Simulation summary

Task: estimate the PBEsol result for Sc4Se3STe2 in #5 (-1% (010) biaxial strain).
Answer: lowest optical phonon at the zone centre (negative if imaginary) 23.83 cm⁻¹

Task: estimate the PBEsol result for MgCaSe2 in #123.
Answer: lowest optical phonon at the zone centre (negative if imaginary) 72.22 cm⁻¹

Task: estimate the PBEsol result for ZrTi2Si6 in C222.
Answer: lowest optical phonon at the zone centre (negative if imaginary) 135.5 cm⁻¹, electron-phonon coupling constant λ 0.368 and electrons' mean free path at 300 K 7.926 nm

Task: estimate the SevenNet-l3i5 (machine-learned potential) result for Mg5PbSe6 in #12.
Answer: lowest optical phonon at the zone centre (negative if imaginary) 55.49 cm⁻¹

Task: estimate the HSE06 result for Fe2BaSbAs in #107 (remark: doubtful: a missing or small moment may come from starting with too little spin, or none).
Answer: lowest optical phonon at the zone centre (negative if imaginary) 87.10 cm⁻¹

Q: What does MACE-MPA-0 (machine-learned potential) give for NiMnCo2B2 in #42 (sheared by +0.75% between the [001] and [100] axes)?
A: The lowest optical phonon at the zone centre (negative if imaginary) is 138.4 cm⁻¹.

Q: What does LDA give for AsS2 in #12?
A: The lowest optical phonon at the zone centre (negative if imaginary) is -48.61 cm⁻¹.

Q: What does r2SCAN+D3(BJ) give for K3AuO2 in Ibam?
A: The lowest optical phonon at the zone centre (negative if imaginary) is 62.50 cm⁻¹, the mean electronic relative permittivity is 3.492 and the long-wavelength refractive index (mean over directions) is 1.869.

Q: What does PET-OMAD-S (machine-learned potential) give for BiCuAg in #107?
A: The lowest optical phonon at the zone centre (negative if imaginary) is 50.60 cm⁻¹.

Task: estimate the rVV10 result for Sc2S2Te in #160.
Answer: lowest optical phonon at the zone centre (negative if imaginary) 67.15 cm⁻¹

Task: estimate the N12 result for Al3GaN3As in #156 (-2.4% (0001) biaxial strain).
Answer: lowest optical phonon at the zone centre (negative if imaginary) 48.28 cm⁻¹

Q: What does r2SCAN give for yttrium dialuminide in #191 (+1% (0001) biaxial strain)?
A: The lowest optical phonon at the zone centre (negative if imaginary) is 164.7 cm⁻¹.

Q: What does HSE06 give for KCaBr3 in Cmcm (-1.5% biaxial strain in the (001) plane)?
A: The lowest optical phonon at the zone centre (negative if imaginary) is 38.77 cm⁻¹.

Q: What does PET-OMat-S (machine-learned potential) give for B2 MnNi (-1.6% strain applied along the [110] axis)?
A: The lowest optical phonon at the zone centre (negative if imaginary) is 238.5 cm⁻¹.

Q: What does r2SCAN+rVV10 give for TiZr2S2Se4 in #156?
A: The lowest optical phonon at the zone centre (negative if imaginary) is 22.79 cm⁻¹.

Q: What does r2SCAN give for Ga4SrBa3Si4 in #187 (-1.5% strain applied along the [0001] axis)?
A: The lowest optical phonon at the zone centre (negative if imaginary) is -35.77 cm⁻¹.

Q: What does MACE-MPA-0 (machine-learned potential) give for TaLiO2 in #194?
A: The lowest optical phonon at the zone centre (negative if imaginary) is 57.96 cm⁻¹.

Q: What does HSE06 give for GaAg2SrSi in #107?
A: The lowest optical phonon at the zone centre (negative if imaginary) is 65.40 cm⁻¹.

Q: What does r2SCAN give for PbSn2Ca3S6 in #12?
A: The lowest optical phonon at the zone centre (negative if imaginary) is -68.25 cm⁻¹.

Task: estimate the HSE06 result for NiFe2Hf3 in #123 (+2% strain applied along the [100] axis).
Answer: lowest optical phonon at the zone centre (negative if imaginary) 57.00 cm⁻¹

Q: What does rVV10 give for HfSSe in #156 (-2% (0001) biaxial strain)?
A: The lowest optical phonon at the zone centre (negative if imaginary) is 15.10 cm⁻¹.

Task: estimate the r2SCAN result for Cu4NiTa in #216 (using the TaPtCu4 cell parameters).
Answer: lowest optical phonon at the zone centre (negative if imaginary) 82.04 cm⁻¹

Q: What does rVV10 give for NbTi2Te2 in #139?
A: The lowest optical phonon at the zone centre (negative if imaginary) is 59.95 cm⁻¹.

Task: estimate the PBEsol result for pentacopper silicide in #65.
Answer: lowest optical phonon at the zone centre (negative if imaginary) 144.0 cm⁻¹

Q: What does r2SCAN+rVV10 give for SnBi4S7 in P-3m1 (-1.2% uniaxial strain along [11-20])?
A: The lowest optical phonon at the zone centre (negative if imaginary) is 15.98 cm⁻¹.

Task: estimate the HSE06 result for xenotime-type gadolinium orthoarsenate.
Answer: lowest optical phonon at the zone centre (negative if imaginary) 100.7 cm⁻¹

Task: estimate the r2SCAN result for zinc-blende magnesium telluride (+1% strain applied along the [110] axis).
Answer: lowest optical phonon at the zone centre (negative if imaginary) 236.2 cm⁻¹, mean lattice thermal conductivity at 300 K 19.42 W/(m K) and mean lattice thermal conductivity at 300 K with a single isotope of each element 20.66 W/(m K)

Q: What does SevenNet-0 (machine-learned potential) give for Sn3Ge2Si in #119?
A: The lowest optical phonon at the zone centre (negative if imaginary) is 48.50 cm⁻¹.

Q: What does PET-OMat-S (machine-learned potential) give for RbMg4P3 in P4/mmm?
A: The lowest optical phonon at the zone centre (negative if imaginary) is 38.05 cm⁻¹.

Task: estimate the r2SCAN result for LuY3B4 in #8 (-1.6% (001) biaxial strain).
Answer: lowest optical phonon at the zone centre (negative if imaginary) 111.0 cm⁻¹

Task: estimate the HSE06 result for wurtzite CdTe in P63mc.
Answer: lowest optical phonon at the zone centre (negative if imaginary) 27.36 cm⁻¹

Q: What does PET-OMat-S (machine-learned potential) give for Co2CuAl in I4/mmm?
A: The lowest optical phonon at the zone centre (negative if imaginary) is 164.6 cm⁻¹.